DFT results

When hfac adsorbed on Al/Cu-terminated θ-CuAl2(101) (hfac: hexafluoroacetylacetonate) is calculated with rev-vdW-DF2 (remark: the surface itself rearranges), the minimum bond length from adsorbed-species oxygen to surface aluminum is 1.87 Å, the minimum bond length from adsorbed-species carbon to surface copper is 2.13 Å, the minimum bond length from adsorbed-species carbon to surface aluminum is 2.08 Å, the minimum bond length from adsorbed-species fluorine to surface aluminum is 2.28 Å, the largest O-C bond length inside the adsorbate is 1.48 Å and the longest intra-adsorbate C-C bond length is 1.52 Å.